Q: What does DD-r2SCANH give for manganese hexafluorotitanate (space group R-3)?
A: The computed largest gap near E<sub>F</sub> is 5.386 eV, the computed energy of the lowest unoccupied state relative to the highest occupied state is 5.386 eV and the highest spin moment of any atom is 4.487 Bohr magnetons.